DFT results

Formula, Theory, Interfacial energy σ [J m⁻²]
CdTe(001) with a Pt overlayer, r2SCAN meta-GGA, 0.45
6H-SiC(000-1) with a Hf5Si3 overlayer, r2SCAN meta-GGA, 1.71
GaAs(001) with a VP overlayer, r2SCAN meta-GGA, 1.77
ZrW2 on ZnO(10-10), r2SCAN meta-GGA, -1.94